## hydroxylated monoclinic HfO2(-111), with 2.3 terminal OH, 2.3 bridging OH and 2.3 H2O per nm², C atom (in C8H25N4Sn; bonded to 3 H and N; C-N 1.47 Å; one of 2 alike) of reacted Sn(NMe2)4 (turned into C8H25N4Sn (with H from the slab, on Hf and O)), coverage 0.76 per nm²
HSE06 ΔSCF on r2SCAN+rVV10 geometries results
remark: its lab check passed, but had no case like this; other products may be lower
C 1s BE (vs. E_vac of the adsorbate-free surface, one-point calibration to experiment): 290.88 eV

## amorphous SiO2 bearing 4.1 fluorine atoms per square nanometer, C atom (bonded to 2 H, N and C) of intact adsorbed (3-aminopropyl)triethoxysilane, θ = 0.69 nm⁻²
HSE06 ΔSCF on r2SCAN+rVV10 geometries results
remark: its lab check passed, but had no case like this; one small patch, and a learned potential made the glass; the surface is metastable, as it has a lower form
C 1s BE (vs. E_vac of the adsorbate-free surface, one-point calibration to experiment): 291.96 eV

## (10-10) surface of GaN with one NH2 group bound to each outermost gallium atom and one hydrogen atom to each outermost nitrogen atom, C atom (in C5H7O2, which has no bond to the surface; bonded to 3 H and C; one of 2 alike) of reacted acetylacetone (enol) (split into C5H7O2 (with no bond to the surface) and H (on N)), θ = 1.01 nm⁻²
HSE06 ΔSCF on r2SCAN+rVV10 geometries results
remark: its lab check passed, but had no case like this; other products may be lower
C 1s BE (vs. E_vac of the adsorbate-free surface, one-point calibration to experiment): 289.41 eV

## hydroxylated monoclinic ZrO2(001) surface (7.5 bridging OH/nm²), C atom (in C9H21O3Ti; bonded to 3 H and C; one of 6 alike) of the adsorbed product of the step O-H* + Ti(OiPr)4 → O-Ti(OiPr)3* + iPrOH, θ = 0.93 nm⁻²
PBEsol ΔSCF on r2SCAN+rVV10 geometries results
remark: its lab check passed, but had no case like this; the product may have lower forms
C 1s BE (vs. E_vac of the adsorbate-free surface, one-point calibration to experiment): 289.67 eV

## Mo(110)-(2×1) with 0.5 ML of O in threefold hollow sites, C atom (in C12H27HfO3; bonded to O and 3 C; one of 3 alike) of reacted Hf(OtBu)4 (split into C12H27HfO3 (on O) and C4H9O (on Mo)), θ = 0.55 nm⁻²
RPBE ΔSCF on r2SCAN+rVV10 geometries results
remark: its lab check passed, but had no case like this; other products may be lower
C 1s binding energy (referenced to the Fermi level, calibrated to one measured line): 286.34 eV

## bare bixbyite In2O3(111), C atom (bonded to O and 2 C, and to O of the surface) of intact adsorbed acetylacetone (enol), coverage 0.56 per nm²
PBEsol ΔSCF on r2SCAN+rVV10 geometries results
remark: at best metastable, as a reacted form is lower
C 1s BE (vs. E_vac of the adsorbate-free surface, one-point calibration to experiment): 292.85 eV

## clean (111) surface of platinum, C atom (in C2H5Al; bonded to 3 H and C) of reacted AlEt3 (split into C2H5Al (on Pt) and 2 × C2H5 (on Pt)), θ = 0.94 nm⁻²
RPBE ΔSCF on r2SCAN+rVV10 geometries results
remark: its lab check passed, but had no case like this; other products may be lower; a charge-transfer final state, so the main line may lie higher
C 1s binding energy (referenced to the Fermi level, calibrated to one measured line): 284.43 eV

## clean Ge(100)-p(2×2) with buckled dimers, C atom (in C6H18N3Sn; bonded to 3 H and N; one of 6 alike) of reacted Sn(NMe2)4 (split into C6H18N3Sn (on Ge) and C2H6N (on Ge)), θ = 0.78 nm⁻²
r2SCAN ΔSCF on r2SCAN+rVV10 geometries results
remark: its lab check passed, but had no case like this; other products may be lower
C 1s BE (vs. E_vac of the adsorbate-free surface, one-point calibration to experiment): 290.41 eV

## amorphous Si3N4 with 4.3 F and 4.3 NH per nm², C atom (bonded to 3 H and Ga; one of 3 alike) of intact adsorbed GaMe3, coverage 0.86 per nm²
PBEsol ΔSCF on r2SCAN+rVV10 geometries results
remark: its lab check passed, but had no case like this; one small patch, and a learned potential made the glass; the surface is metastable, as it has a lower form
C 1s BE (vs. E_vac of the adsorbate-free surface, one-point calibration to experiment): 288.00 eV

## bare cubic TaN(100), distorted, C atom (bonded to H and 2 C, and to Ta of the surface; C-C 1.49 Å, C-surface Ta 2.29 Å; one of 2 alike) of intact adsorbed benzene, coverage 0.65 per nm²
RPBE ΔSCF on r2SCAN+rVV10 geometries results
remark: its lab check passed, but had no case like this; the thin slab distorts; the surface is metastable, as it has a lower form; the slab is probably too thin, so it may be 0.4 eV off
C 1s binding energy (referenced to the Fermi level, calibrated to one measured line): 284.18 eV

## pristine β-Ga2O3(010), C atom (bonded to O and 2 C, and to O of the surface) of intact adsorbed hexafluoroacetylacetone (enol), θ = 0.73 nm⁻²
HSE06 ΔSCF on r2SCAN+rVV10 geometries results
remark: its lab check passed, but had no case like this; the surface is metastable, as it has a lower form; at best metastable, as a reacted form is lower; a bond of the surface opens
C 1s BE (vs. E_vac of the adsorbate-free surface, one-point calibration to experiment): 294.72 eV

## hydroxylated (0001) slab of wurtzite ZnO (bridging OH: 5.6 nm⁻²), C atom (bonded to 3 H and N; C-N 1.46 Å; one of 4 alike) of intact adsorbed Hf(NMe2)4, θ = 0.92 nm⁻²
PBEsol ΔSCF on r2SCAN+rVV10 geometries results
remark: its lab check passed, but had no case like this; the slab has an unscreened polarization field; the slab's own field lowers the top's lines by roughly 0.2 eV against the substrate's; a bond of the surface opens
C 1s BE (vs. E_vac of the adsorbate-free surface, one-point calibration to experiment): 288.50 eV